Calculated properties

Within DFT-HSE06, Mn$_2$Hg$_2$CdO$_5$ [R3m, #160] is found to have a calculated bandgap energy of 0.00 eV.
Within DFT-PBEsol, TeSeO$_6$ [R$\bar{3}$, #148] (under uniaxial strain of -1.2% in the [0001] direction) (remark: doubtful) is found to have a relative permittivity ε$_r$ (electronic contribution, averaged over directions) of 6.337 and a directionally averaged long-wavelength refractive index of 2.517.
Tl$_2$Pt$_3$Sr [P6/mmm, #191] was studied in TM, where its calculated bandgap energy equals 0.00 eV.
Within DFT-r2SCAN, strontium aluminate (SrAl$_2$O$_4$) [C2, #5] is found to have a relative permittivity ε$_r$ (electronic contribution, averaged over directions) of 2.752 and a directionally averaged long-wavelength refractive index of 1.659. As measured, SrAl2O4 (P21) has a refractive index of 1.649 (at 589 nm, least principal value).
Within PET-OMat-S (machine-learned potential), Ni$_5$CoFe$_2$ [P2/m, #10] is found to have a compression modulus of 184 GPa.
Within PET-OMat-S (machine-learned potential), Sn$_3$AgAu$_4$ [Pmm2, #25] (under uniaxial strain of -1% in the [001] direction) is found to have a mean atomic volume of 23.1 Å^3/atom.
Within DFT-HSE06, Zn$_3$Hg$_2$Cd$_3$S$_8$ [P3m1, #156] is found to have a calculated lowest direct band-gap energy E$_{dir}$ of 1.595 eV.
CoNi$_3$ [Pm$\bar{3}$m, #221] (lattice parameters set to Ni$_3$Sn values) was studied in HISS, where its calculated bandgap energy equals 0.00 eV.